Calculated properties

Task: estimate the r2SCAN result for the fluorine interstitial next to a tin atom occupying a germanium lattice site in zinc-blende SiGe (an ordered alloy, charge +1, C1 but nearly Cs symmetry, local vibrational mode: the 2nd highest of 5 found about its light atoms, mostly of atoms other than the defect's F) (remark: the defect has a further local mode, which wasn't calculated).
Answer: harmonic wavenumber 430 cm^-1, harmonic frequency calculated in the 64-atom host supercell with one k-point 430 cm^-1 and ω_harm (²⁸Si → ³⁰Si at one Si 1.68 Å from defect F) 425 cm^-1

Task: estimate the optB88-vdW//rev-vdW-DF2 result for Ir(acac)2 adsorbed on Ir(100) (acac: acetylacetonate) (remark: the same calculation in rev-vdW-DF2 missed its lab check).
Answer: formation energy relative to Ir(s), CH₄(g), H₂O(g) and H₂(g) 7.98 eV